Calculated properties

At the DFT (r2SCAN) level, orthorhombic Ba1 In2 Ir1 (Cmcm) shows a unscreened plasma energy of free electrons of 3.65 eV, a least unscreened plasma energy over polarisations of 2.56 eV, a lowest plasmon of 10.97 eV, a plasmonic quality −ε1/ε2 at 633 nm of 0.24, a sunlight absorbed by an opaque piece of 44 % and a daylight through a 10 nm film of 34 %.
At the DFT (r2SCAN) level, tetragonal F5 K3 Np1 O2 (I4_1/amd) shows a formation energy of -3.2 eV/atom.
According to DFT (r2SCAN), orthorhombic Gd1 Ge1 Pt1 (Pnma) has a shear modulus of 57.1 GPa, a Young's modulus of 149 GPa, a Poisson ratio of 0.30, a density of 11.9 g/cm³, a hydrostatic bulk modulus of 123 GPa and a universal anisotropy index of 0.22.
According to DFT (r2SCAN), orthorhombic Ba1 Ga1 Pt2 (Pmmn) has an electrons per atom (filled shells, Ga 4p) of 2.4 and a band centre from the Fermi level (filled shells, Ga 4p) of -3.37 eV.
According to DFT (r2SCAN), ZnInF4 (P1) has a bulk modulus of 83 GPa.
According to hybrid DFT (HSE06), orthorhombic Bi1 Ce3 Cl4 O4 (Pmm2) has a sizes of the largest moments within atomic spheres (Ce) of 0.94 μB.
At the DFT (r2SCAN) level, hexagonal Ca1 Pd2 Sn1 (P6_3/mmc) shows a wavelength (dip in reflectance) of 420 nm and a reflectance (dip in reflectance) of 31 %.
At the DFT (r2SCAN) level, tetragonal Ca2 Ga3 Pt4 Sn1 (P-4m2) shows a width of hyperbolic range of 0.00 eV and a mean interband ε2 from 800 to 2500 nm of 45.